Calculated properties

DFT (PBEsol) predicts that Cr on the Al site (Cr_{Al}) in alpha-Al2O3 (q = -1, spin state 2S = 4) has a Cr-O bond length (2 nearest O atoms) of 1.96 Å, an interatomic distance r(Cr–O) to the 3rd closest O atom of 2.06 Å, a separation between chromium and its 4th closest neighboring oxygen atom of 2.08 Å, a separation between chromium and its 5th closest neighboring oxygen atom of 2.09 Å and a separation between chromium and its 6th closest neighboring oxygen atom of 2.24 Å.